First-principles data

wurtzite GaN (P63mc), Ce on Ga's site, charge +1 by GGA-PBEsol => distance from Ce to N (the 3 nearest N) 2.16 Å, stretching force constant between Ce and N (the 3 nearest N) 9.6 eV/Å², distance from Ce to N (the 4th nearest N) 2.21 Å, stretching force constant between Ce and N (the 4th nearest N) 8.0 eV/Å²